{"formula": "Ba2InO", "sg": "Cmcm", "xc": "r2SCAN+rVV10", "bandwidth of hyperbolic dispersion [eV]": 0.25, "chroma √(a*² + b*²)": 7, "CIE 1976 lightness (L*)": 75, "a* (+ red, − green)": -2, "b* color value (+ yellow, − blue)": 7, "minimum plasma energy over polarizations [eV]": 0.89}
{"formula": "Fe3PdN", "sg": "Pm-3m", "xc": "r2SCAN", "magnetic moment per atom [Bohr magnetons per atom]": 1.76}
{"formula": "HgNiO2", "sg": "R-3m, #166", "case": "double counting: following, kelvin: 600", "xc": "r2SCAN+DMFT at 600 K", "percentage of magnetic-ion-derived states at the poorer edge of the DMFT gap Eg, reported as 0 if Eg is zero or set by a wide band [%]": 8}
{"formula": "Bi2Sb2C3H6Te5Cl2", "sg": "P-1, #2", "xc": "HSE06", "calculated minimum vertical gap between the valence and conduction bands [eV]": 0.78}